First-principles data

formula  space group  functional  result
orthorhombic silver iron fluoride (AgFeF4)  Pmna, orthorhombic  r2SCAN+U  me* along a 23 m_0
PbSeO3  P21/m  r²SCAN  electron mass parallel to the b-axis 0.41 m_0; effective mass of electrons at an angle of 13° to [101] 0.46 m_0; effective mass of electrons at an angle of 8° to [10−1] 1.1 m_0
tetragonal potassium thallium neptunium fluoride (KTl2NpF8)  I-4m2, tetragonal  r²SCAN  electron effective mass in the ab plane 9.5 m_0
monoclinic Tl2PaSb2Se6  C2/m, monoclinic  r2SCAN+rVV10  effective mass of electrons at an angle of 14° to [10−1] 0.34 m_0; electron mass parallel to the b-axis 0.91 m_0; effective mass of electrons at an angle of 7° to [101] 1.3 m_0